Within PET-OMat-S (machine-learned potential), Ca2CuNi2 (No. 71) is found to have a lowest optical phonon at the zone centre (negative if imaginary) of 117.2 cm⁻¹.
Within r2SCAN+D3(BJ), phosphorus (P) (No. 38) is found to have a lattice constant a of 3.241 Å, a lattice constant b of 9.938 Å, a lattice constant c of 7.850 Å, a density of 2.441 g/cm³, a mean distance to the nearest neighbour of 2.168 Å and a shortest distance from P to its first shell of neighbours of 2.133 Å. Experiment gives P (cubic P4, I-43m) a density of 1820 kg/m³ (298 K).
MoMnIrSi (No. 44) was studied in AM05 (remark: doubtful), where its net magnetic moment equals 0.54 μB per atom.
VRu2Zn (No. 123) was studied in MACE-MPA-0 (machine-learned potential), where its formation energy equals -0.24 eV per atom.